* monoclinic ordered Mg₀.₃₇₅Zn₀.₆₂₅O (space group Pm, No. 6): SevenNet-0 (machine-learned potential) excess enthalpy over a mechanical mixture of R3m ZnO and R3m MgO -7.542 meV per atom
* monoclinic ordered Mg₀.₆₂₅Zn₀.₃₇₅O (space group Pm, No. 6): PBEsol excess enthalpy over a mechanical mixture of R3m ZnO and R3m MgO -8.423 meV per atom